Computed values

CH2CHCHCO(ads) on Ru(0001); optB88-vdW//rev-vdW-DF2 (remark: the same calculation in rev-vdW-DF2 missed its lab check on binding energies); Gibbs free energy change on adsorption (harmonic) at 200 °C and 10 Pa -1.70 eV; Gibbs free energy change on adsorption (harmonic) at 300 °C and 10 Pa -1.39 eV; Gibbs free energy change on adsorption (harmonic) at 400 °C and 10 Pa -1.09 eV
gas-phase dissociative electron attachment e⁻ + 4-CF3C6H4NH2 → C7H6F2N (SMILES Nc1ccc([C](F)F)cc1) + F⁻, parent molecule: 4-(trifluoromethyl)aniline; PBE0-D3(BJ)//ωB97X-D3(BJ) (remark: not checked against measurements); 0 K thermochemical limit for the reaction 1.69 eV
Pd2Sn (Pnma), r2SCAN structure, axes b < a < c; r²SCAN + SOC; ballistic conductance per unit area across the (001) plane 0.455 ×10¹⁵ S/m²; ballistic conductance per unit area across the (100) plane 0.536 ×10¹⁵ S/m²; ballistic conductance per unit area across the (010) plane 0.566 ×10¹⁵ S/m²; ballistic conductance per unit area across the (110) plane 0.568 ×10¹⁵ S/m²; ballistic conductance per unit area across the (101) plane 0.496 ×10¹⁵ S/m²; ballistic conductance per unit area across the (011) plane 0.544 ×10¹⁵ S/m²
isolated neutral K–Kr atom pair, ΔE = E_pair − ΣE_atom, lowest electronic state identified; scalar-relativistic ωB97M-V (remark: not checked against measurements); interatomic potential energy U(r) at r = 0.6 Å 733.2 eV; interatomic potential energy U(r) at r = 0.7 Å 460.8 eV; interatomic potential energy U(r) at r = 0.8 Å 305.7 eV; interatomic potential energy U(r) at r = 0.9 Å 206.9 eV; interatomic potential energy U(r) at r = 1 Å 140.7 eV; interatomic potential energy U(r) at r = 1.1 Å 97.40 eV
interstitial H in a stack of orthorhombic Hf0.5Zr0.5O2 between TiN(111) electrodes with 5.6 more O per nm², 2.5 Å from the electrode's outer plane at interface 1, 6.3×10¹³ per cm²; r2SCAN meta-GGA (remark: one site in one model); number of electrons donated to the metal gate by the defect, Bader partitioning -0.37; H–Hf bond length, the shortest bond of the H atom 1.95 Å; charge state of the H atom by Bader charge partitioning -0.55 e
clean (110) surface of molybdenum, trimethoxy(phenyl)silane adsorbed, 1.12 nm² periodic slab model; transition-state theory on r²SCAN+rVV10 (remark: crowded by its periodic images); Arrhenius E_a for molecular desorption at 250 °C 4.52 eV; log10 of the attempt frequency for molecular desorption in s⁻¹ at 250 °C 21.1; log10 of the molecular desorption rate constant in s⁻¹ at 150 °C -32.8; log10 of the molecular desorption rate constant in s⁻¹ at 250 °C -22.4; log10 of the molecular desorption rate constant in s⁻¹ at 350 °C -15.5; log10 of the molecular desorption rate constant in s⁻¹ at 450 °C -10.5
gaseous SeEtF, name: ethylfluoroselenium; ωB97M-V//ωB97X-D3(BJ) (remark: not checked against measurements); vertical ionisation energy (VIE) 8.92 eV; adiabatic ionization energy 8.81 eV; EA_ad 0.86 eV; vertical photodetachment energy of the anion 2.47 eV
InGaZnO4 in the amorphous state, O atom (bonded to 2 In, 1 Ga and 1 Zn; 2.94 Å from the defect) at interstitial H (charge -1; as a hydroxyl; nearest metals Zn at 2.4 Å, Zn at 2.6 Å, In at 2.8 Å, In at 2.8 Å and In at 2.9 Å); LAK on r²SCAN geometries (remark: such values missed their lab check; a learned potential made the glass; it may ionize in a larger cell; metals trap two of the electrons, and in HSE06 such forms are almost never as stable as charge +1); ¹⁷O quadrupolar coupling constant C_Q 1.67 MHz
surface reaction CHOH_ads → HCO_ads + H_ads on Al3Sc(111), Al/Sc termination; harmonic transition-state theory on rev-vdW-DF2 (remark: this method missed its lab check on barriers); decadic logarithm of the forward rate coefficient in s⁻¹ at 200 °C 7.6; decadic logarithm of the forward rate coefficient in s⁻¹ at 300 °C 8.6; decadic logarithm of the forward rate coefficient in s⁻¹ at 400 °C 9.2; log10(k_rev/s⁻¹) at 300 °C, per site at unit coverages 2.1
clean W(110) surface versus an a-SiO2 surface with 4.1 OH groups per nm², initial uptake of (cyclopentadienyl)tris(dimethylamido)hafnium after the inhibitor 1,2,4-triazole (100 Pa; a full layer wherever it stays), precursor gas at 10 Pa; transition-state theory on optB88-vdW//r²SCAN+rVV10 (no better than guessing on published processes) (remark: r2SCAN+rVV10 missed its lab check on sticking probabilities; first steps on ideal surfaces, not a film's selectivity; one patch of a glass that a learned potential made; the limits are for a further step that takes 1 s or no time; the slab has a lower form; this approach missed its lab check on selectivity; uptake on W(110) is rough); lower bound on the uptake rate on W(110) relative to that on SiO2 at 150 °C, as log10 -4.9; upper limit of the log10 uptake-rate ratio W(110)/SiO2 at 150 °C 0.0
OH⁻-mediated Ga–Sb bond scission in the GaSb model cluster Ga(OH)2(H2O)-SbH2 in water, hydrolysis reaction, 3 additional explicit waters, etchant concentration 1 mol/L; ωB97M-V/SMD//B3LYP-D4 (remark: this method missed its lab check; the change with temperature is unreliable; the metal has fewer neighbors than in many solids, so may react far more easily than its film; the metal may hold too few waters; ωB97M-V's barriers on metals are below measured ones); overall free-energy barrier ΔG‡ (80 °C, largest climb from the reactants or any earlier minimum) 76.1 kJ/mol; base-10 logarithm of the per-bond Eyring rate in s⁻¹ at 80 °C and an etchant concentration of 1 mol L⁻¹ 1.6
monoclinic (P21/c) Hf0.5Zr0.5O2 with Sc on 6.25% of the cation sites and compensating vacancies on 1.56% of the O sites, clamped to the polar phase's (001) plane at +3% biaxial strain, in its own lowest orientation, one quasi-random Hf15Zr15Sc2O63 cell; GGA-PBEsol (remark: not checked against measurements); short lattice constant of the pseudocubic cell 5.091 Å; intermediate pseudocubic lattice constant 5.185 Å; longest pseudocubic axis 5.390 Å
a Si dangling bond (backed by two N and one O) near the interface of Si4O5N2 on Si(001), 1.9 Å into the amorphous Si4O5N2 from interface 1, total charge 0, reaction: Si• + NH3 → Si-NH2 + H; RPBE + transition-state theory with a kT/h prefactor (remark: one path at one site in one model; the bonds that change differ from those named; the released atom ends up bonded, not free; not checked against measurements); log10 of the ZPE-corrected reverse rate constant in s⁻¹ at 125 °C 2.6; log10 of the ZPE-corrected reverse rate constant in s⁻¹ at 400 °C 7.1
Cl⁻ production by DEA to gas-phase AlCl2(NH3) with AlCl(NH3) as the neutral fragment; ωB97M-V//ωB97X-D3(BJ) (remark: not checked against measurements); 0 K thermochemical limit for the reaction -0.04 eV
slab of Si0.5Ge0.5(100) with OH and H bonded to the Si and Ge atoms of each dimer, respectively, on alternating sides of the row, etch step (*Ge)2(*GeH)Si(OH) + HF(g) + H2O(g) → (*Ge)2(*GeH)SiF + H2O(g) + H2O(g) (HF replacing OH, with H2O as the proton's relay), Si site with initial bond lengths Si-O 1.66 Å and Si-Ge 2.39, 2.39, 2.46 Å, breaking the 1.66 Å bond, 1.22 nm² cell; r²SCAN+rVV10 (remark: one random arrangement of the alloy; the saddle covers only part of the step); out-of-plane dipole change per cell at the transition state (relative to the surface before reaction, positive outwards) 0.26 e Å; Hirshfeld atomic charge q(Si) of the reacting atom at the TS 0.21 e; Hirshfeld atomic charge q(F) of the reacting atom at the TS -0.20 e
SiMe3(NMe2) adsorbed on bare Ge(100), with buckled dimers (p(2×2)), coverage 0.78 × 10¹⁴ cm⁻², molecular state; HSE06-D3//r²SCAN+rVV10 (remark: the same calculation in r2SCAN+rVV10 missed its lab check); binding energy to the surface (negative if bound) -1.54 eV